Computed values

According to r2SCAN ΔSCF, a hydroxyl's O at interstitial H (charge +1) in a-In-Ga-O (cation ratio In:Ga = 1:5) (remark: a learned potential made the glass; some sites include a lasting rearrangement of the glass) has a 1σ spread of the O 1s core-level binding-energy shift over 32 sites of 0.40 eV.

At the r2SCAN ΔSCF level, a hydroxyl's O at an O vacancy holding two H (charge +2) in a-In-Zn-O (cation ratio In:Zn = 2:1) (remark: a learned potential made the glass; some sites include a lasting rearrangement of the glass) shows a 1σ spread of the O 1s core-level binding-energy shift over 8 sites of 0.35 eV.